Computed values

When Fe0.8Ni0.2 (alloy) is measured, the saturation moment per atom is 2.22 μB. Calculations on Fe4Ni in R-3m with r2SCAN-L yield a net magnetic moment μ of 2.27 Bohr magnetons per atom. Calculations on a (10-10)-oriented film of Ag2CrO2 (with a thickness of about 10 Å) with DFT-r2SCAN yield a net magnetic moment μ of 0.55 Bohr magnetons per atom. Calculations on PdNi7 in R-3m with DFT-r2SCAN yield a net magnetic moment μ of 0.69 Bohr magnetons per atom. Calculations on SrCaIrGaO6 in Cm with DFT (LDA) yield a net magnetic moment μ of 0.12 Bohr magnetons per atom. Calculations on a Fe2PtPdNi2(101) slab in P4/mmm (t_film = 10.2 Å) with DFT-r2SCAN yield a net magnetic moment μ of 1.42 Bohr magnetons per atom. Calculations on a CrNiN2(110) slab in I-42d (t_film = 9.1 Å) with DFT-PBEsol yield a net magnetic moment μ of 0.03 Bohr magnetons per atom. Calculations on GdAgSi in P-62m with DFT-r2SCAN yield a net magnetic moment μ of 2.35 Bohr magnetons per atom. Calculations on the (110) surface of FePd2Cu in P4/mmm (5.8 Å film) with optPBE-vdW yield a net magnetic moment μ of 0.93 Bohr magnetons per atom. Calculations on SrFeO6I in P312 with HISS (remark: not the ground state) yield a net magnetic moment μ of 0.56 Bohr magnetons per atom. With DFT-HSE06, we obtain for a (100) film of Pd5Au7 (about 13 Å thick ({10-12} on the underlying hexagonal axes), with Ni for the outermost Au) a net magnetic moment μ of 0.10 Bohr magnetons per atom. With DFT-PBEsol, we obtain for a Ti2Cr2C3(10-11) slab in R-3m (t_film = 10.1 Å) a net magnetic moment μ of 0.09 Bohr magnetons per atom. Calculations on a Hf5Co4Zn(110) slab in P4/mmm (t_film = 4.4 Å) with DFT-HSE06 yield a net magnetic moment μ of 0.01 Bohr magnetons per atom. Calculations on BaIrO4 in C2/c with optPBE-vdW yield a net magnetic moment μ of 0.17 Bohr magnetons per atom. With DFT (LDA), we obtain for MnAu2Ag in I-4m2 a net magnetic moment μ of 1.05 Bohr magnetons per atom. With DFT (LDA), we obtain for the (11-20) surface of CoPt2Cu in R-3m (13.4 Å film) a net magnetic moment μ of 0.58 Bohr magnetons per atom. With LDA+SOC, we obtain for a (100)-oriented film of Mn3Ga2Al2 (approximately 8 Å thick, indexed in the unit cell of the ordered structure) a net magnetic moment μ of 0.97 Bohr magnetons per atom. Calculations on a ZrRuFeSn(110) slab in F-43m (t_film = 6.7 Å) with r2SCAN+rVV10 (remark: doubtful) yield a net magnetic moment μ of 0.49 Bohr magnetons per atom. In the lab, Fe3Pt (Cu3Au (L1_2) type, ordered, Pm-3m) shows a saturation moment per atom of 2.2 μB (extrapolated to 0 K, magnetization). With DFT-PBEsol, we obtain for Fe3Pt in P63/mmc a net magnetic moment μ of 2.01 Bohr magnetons per atom. Calculations on the (110) surface of FePt5 in P4/mmm (7.7 Å film) with DFT-PBEsol yield a net magnetic moment μ of 0.64 Bohr magnetons per atom. With DFT-r2SCAN, we obtain for the (11-20) surface of CoAg2Al2 in R3m (7.0 Å film) a net magnetic moment μ of 0.34 Bohr magnetons per atom. With DFT-PBEsol, we obtain for MgNi4Ag4 in I4/mmm a net magnetic moment μ of 0.06 Bohr magnetons per atom. With PBEsol+SOC, we obtain for Rb3CrF6 in Fm-3m a net magnetic moment μ of 0.30 Bohr magnetons per atom. With HISS, we obtain for a GdCuOSe(100) slab in P4/nmm (t_film = 7.8 Å) a net magnetic moment μ of 1.75 Bohr magnetons per atom. Calculations on the (100) surface of HfFe4Ge2 in P42/mnm (10.4 Å film) with r2SCAN+rVV10 yield a net magnetic moment μ of 1.46 Bohr magnetons per atom.